low-density amorphous InGaZnO4 (5.24 g/cm³), O atom (bonded to 1 In, 2 Ga and 1 Zn; 3.48 Å from the defect) at an O vacancy holding one H (charge +1; as H on metal; the missing O was bonded to 2 In and 1 Ga; nearest metals In at 2.0 Å, Ga at 2.0 Å, In at 2.1 Å, Ga at 3.0 Å and In at 3.5 Å) by LAK on r2SCAN geometries (remark: such values missed their lab check; a learned potential made the glass) -> quadrupole coupling C_Q of ¹⁷O 2.54 MHz
amorphous InGaZnO_x (In/Ga/Zn molar ratio 2/1/1), O atom (bonded to 2 In and 1 Zn; 2.77 Å from the defect) at an O vacancy (charge 0; the missing O was bonded to 3 In and 1 Zn; nearest metals Zn at 1.8 Å, In at 1.9 Å, In at 2.1 Å, In at 2.2 Å and In at 3.6 Å) by HSE06 on r2SCAN geometries (remark: such values missed their lab check; a learned potential made the glass; includes a lasting rearrangement of the glass; the sign means little, as η is near 1) -> quadrupole coupling C_Q of ¹⁷O 2.69 MHz